Simulation summary

PBE predicts that the neutral scandium self-interstitial (Sc_i) in ordered Sc0.5Al0.5N (space group P3m1, No. 156) (36-atom cell, from the pure elements) has a formation energy E_f of 4.20 eV.

PBEsol gives a neutral F vacancy in cubic SrF2 (space group Fm-3m) (24-atom cell, F-rich) a formation energy E_f of 6.54 eV.

PET-MAD-S 1.6 (machine-learned potential) gives a neutral niobium vacancy defect (VNb) (next to 6 Se) in Nb2W2Se5Te3 (space group P3m1, No. 156) (36-atom cell, from the pure elements) (remark: doubtful: it includes the strain energy of another functional's geometry) a formation energy E_f of 4.76 eV.

MACE-MPA-0 (machine-learned potential) predicts that the neutral nitrogen self-interstitial (N_i) in β-silicon nitride (space group P63/m, No. 176) (28-atom cell, Si-rich) has a formation energy E_f of 6.92 eV.

PBE gives a neutral Al vacancy (site 5 of 5) in Al5PAs4 (space group R3m) (30-atom cell, from the pure elements) a formation energy E_f of 4.09 eV.

r2SCAN predicts that a neutral Y vacancy in YCoGa5 (space group P4/mmm) (28-atom cell, from the pure elements) (remark: doubtful: it includes the strain energy of another functional's geometry) has a formation energy E_f of 3.31 eV.

PBE predicts that a neutral selenium vacancy defect (VSe) (next to 3 Mo) in TaMoSe4 (space group P-6m2, No. 187) (24-atom cell, from the pure elements) (remark: doubtful: it includes the strain energy of another functional's geometry) has a formation energy E_f of 3.06 eV.

LDA predicts that a neutral phosphorus vacancy defect (VP) (site 2 of 2) in ordered AlP0.75As0.25 (space group Amm2, No. 38) (under -1.2% of biaxial strain in the (001) plane, 32-atom cell, from the pure elements) has a formation energy E_f of 3.99 eV.

SevenNet-l3i5 (machine-learned potential) gives a neutral vanadium vacancy defect (Va_V) in a sheet of vanadium disulfide (36-atom cell, V-rich) a formation energy E_f of 4.77 eV.

PBE gives a neutral molybdenum vacancy defect (VMo) in vacancy-ordered double perovskite cesium hexachloromolybdate(IV) (36-atom cell, from the pure elements) a formation energy E_f of 6.59 eV.

PET-OMat-S (machine-learned potential) predicts that a neutral nitrogen vacancy defect (VN) (site 2 of 8) in ordered Ge2.5Si0.5N4 (space group Pm, No. 6) (28-atom cell, from the pure elements) has a formation energy E_f of 2.91 eV.

MACE-MPA-0 (machine-learned potential) predicts that a neutral lead vacancy defect (VPb) (8-fold site) in shandite-type Pd3Pb2S2 (28-atom cell, from the pure elements) has a formation energy E_f of 1.28 eV.

SevenNet-l3i5 (machine-learned potential) predicts that neutral aluminum on the gallium site (AlGa) in In2GaAlN4 (space group I-4, No. 82) (32-atom cell, from the pure elements) has a formation energy E_f of -1.82 eV.

r²SCAN+rVV10 gives a neutral sodium vacancy defect (VNa) in Suzuki-type Na6MnCl8 (30-atom cell, from the pure elements) a formation energy E_f of 4.10 eV.

WC predicts that the neutral germanium self-interstitial (Ge_i) in Si2GeN4 (space group P1, No. 1) (28-atom cell, from the pure elements) (remark: doubtful: it includes the strain energy of another functional's geometry) has a formation energy E_f of 4.17 eV.

PET-OMat-S (machine-learned potential) predicts that a neutral Hg vacancy in MgHgZn2S4 (space group P3m1) (32-atom cell, from the pure elements) has a formation energy E_f of 2.19 eV.

SevenNet-0 (machine-learned potential) predicts that a neutral zirconium vacancy defect (VZr) in ZrGa3 (space group C2/m, No. 12) (32-atom cell, Zr-rich) has a formation energy E_f of 2.27 eV.

r2SCAN predicts that neutral oxygen in an interstitial position (O_i) in Sc2AlN3 (space group P21/m, No. 11) (24-atom cell, from the pure elements) has a formation energy E_f of -1.55 eV.

LDA gives a neutral Mg-on-Tl antisite (site 1 of 2) in Mg3Hf3Tl2 (space group Amm2) (32-atom cell, from the pure elements) a formation energy E_f of 0.66 eV.

PBEsol gives a neutral gallium vacancy defect (VGa) (site 1 of 2) in ordered Ga0.4Al0.6P (space group Cm, No. 8) (30-atom cell, from the pure elements) (remark: doubtful) a formation energy E_f of 4.72 eV.

PET-OMAD-S (machine-learned potential) gives a neutral niobium vacancy defect (VNb) in WNbSe2Te2 (space group P3m1, No. 156) (24-atom cell, from the pure elements) (remark: doubtful: it includes the strain energy of another functional's geometry) a formation energy E_f of 3.21 eV.

MACE-MPA-0 (machine-learned potential) predicts that the neutral bromine self-interstitial (Br_i) in vacancy-ordered double perovskite rubidium hexabromoplatinate (36-atom cell, from the pure elements) has a formation energy E_f of 0.50 eV.

PET-MAD-S 1.6 (machine-learned potential) gives a neutral bromine vacancy defect (VBr) in bromargyrite (silver bromide) (32-atom cell, Ag-rich) a formation energy E_f of 0.56 eV.

r2SCAN gives a neutral Ga interstitial in ScInGaN3 (space group P3m1) (24-atom cell, from the pure elements) (remark: doubtful: it includes the strain energy of another functional's geometry) a formation energy E_f of 5.00 eV.

PET-OMAD-S (machine-learned potential) predicts that a neutral P-on-N antisite (site 1 of 5) in Al6N5P (space group P3m1) (36-atom cell, from the pure elements) has a formation energy E_f of 2.94 eV.

revPBE+D3(BJ) gives a neutral selenium vacancy defect (VSe) (site 1 of 3) in ordered CdSe0.75Te0.25 (space group P3m1, No. 156) (32-atom cell, from the pure elements) (remark: doubtful: it includes the strain energy of another functional's geometry) a formation energy E_f of 3.15 eV.

PET-MAD-S 1.6 (machine-learned potential) gives a neutral barium vacancy defect (VBa) in BaAl4 (space group I4/mmm, No. 139) (25-atom cell, Ba-rich) a formation energy E_f of 3.33 eV.

r2SCAN gives a neutral hafnium vacancy defect (VHf) (site 2 of 2) in ordered Hf0.8Ti0.2N (space group I4/mmm, No. 139) (50-atom cell, from the pure elements) (remark: doubtful: it includes the strain energy of another functional's geometry) a formation energy E_f of 1.70 eV.

PBE gives neutral hydrogen in an interstitial position (H_i) in RbMnSb (space group P4/nmm, No. 129) (under -1.5% of biaxial strain in the (001) plane (on the ordered crystal's own axes), 24-atom cell, from the pure elements) (remark: doubtful: it includes the strain energy of another functional's geometry) a formation energy E_f of 0.44 eV.

MACE-MPA-0 (machine-learned potential) gives a neutral O vacancy (4-fold site) in HfO2 (space group Pca21) (24-atom cell, O-rich) a formation energy E_f of 6.40 eV.

PBEsol gives the neutral mercury self-interstitial (Hg_i) in Hg5In2Te8 (space group I-4m2, No. 119) (30-atom cell, from the pure elements) (remark: doubtful) a formation energy E_f of 0.93 eV.

LDA predicts that a neutral Se-on-Sn antisite (site 2 of 2) in SnSSe (space group R3m) (24-atom cell, from the pure elements) has a formation energy E_f of 1.51 eV.